Simulation summary

## Rb2U3O8(IO3)4 (space group P-1)
r²SCAN results
density: 5.67 g/cm³
signed distance to the hull of all other phases (positive above): -22 meV atom⁻¹
crystal binding energy relative to isolated atoms: 4.53 eV/atom

## NaCaAg2Te4 (space group I4mm)
r2SCAN+rVV10 results
density: 6.11 g/cm³
signed distance to the hull of all other phases (positive above): 30 meV atom⁻¹
crystal binding energy relative to isolated atoms: 3.18 eV/atom
N(EF): 0.19 per eV per atom

## MgCoGe (space group P4/nmm)
r²SCAN results
density: 5.69 g/cm³
signed distance to the hull of all other phases (positive above): -1 meV atom⁻¹
crystal binding energy relative to isolated atoms: 3.65 eV/atom
N(EF): 0.43 per eV per atom

## RbNaMg2H6 (space group Fm-3m)
r²SCAN results
density: 2.16 g/cm³
signed distance to the hull of all other phases (positive above): 25 meV atom⁻¹
crystal binding energy relative to isolated atoms: 2.22 eV/atom

## Sn5S2Br6 (space group C2/m)
r2SCAN+rVV10 results
density: 4.90 g/cm³
signed distance to the hull of all other phases (positive above): 12 meV atom⁻¹
crystal binding energy relative to isolated atoms: 3.22 eV/atom

## Lu2CI2 (space group P-3m1)
r2SCAN+D4 results
density: 7.99 g/cm³
signed distance to the hull of all other phases (positive above): -56 meV atom⁻¹

## Cs2BaCl4 (space group I-42d)
r2SCAN+rVV10 results
density: 3.86 g/cm³
crystal binding energy relative to isolated atoms: 3.90 eV/atom
measured: Cs2BaCl4 (I-43d): density = 3.75 g/cm³ (Eu-doped)

## TiSn2O4 (space group P42/mbc)
r2SCAN+rVV10 results
density: 5.47 g/cm³
signed distance to the hull of all other phases (positive above): 28 meV atom⁻¹
crystal binding energy relative to isolated atoms: 5.58 eV/atom

## CaPd2As2 (space group P4/mmm)
r²SCAN results
density: 6.97 g/cm³
signed distance to the hull of all other phases (positive above): 42 meV atom⁻¹
crystal binding energy relative to isolated atoms: 3.97 eV/atom
N(EF): 0.29 per eV per atom

## RbNaS (space group P4/nmm)
r2SCAN+rVV10 results
density: 2.86 g/cm³
signed distance to the hull of all other phases (positive above): -48 meV atom⁻¹
crystal binding energy relative to isolated atoms: 2.98 eV/atom

## sodium hexafluoroarsenate(V) (space group C2)
r²SCAN results
density: 3.09 g/cm³

## lead dihydroxide (space group Fdd2)
r2SCAN+rVV10 results
density: 6.39 g/cm³
crystal binding energy relative to isolated atoms: 3.81 eV/atom
measured: Pb(OH)2 (phase not stated): density = 5.69 g/cm³

## YNiP (space group I41md)
r²SCAN results
density: 5.88 g/cm³
signed distance to the hull of all other phases (positive above): 7 meV atom⁻¹
crystal binding energy relative to isolated atoms: 5.38 eV/atom
N(EF): 0.46 per eV per atom

## YMg2 Laves phase
r²SCAN results
density: 2.92 g/cm³
signed distance to the hull of all other phases (positive above): -6 meV atom⁻¹
crystal binding energy relative to isolated atoms: 2.62 eV/atom
N(EF): 0.90 per eV per atom

## NaTh2N3 (space group Immm)
r2SCAN+rVV10 results
density: 8.65 g/cm³
signed distance to the hull of all other phases (positive above): -52 meV atom⁻¹
crystal binding energy relative to isolated atoms: 6.28 eV/atom

## RbSrCl3 (space group Pm-3m)
rev-vdW-DF2 results
density: 2.62 g/cm³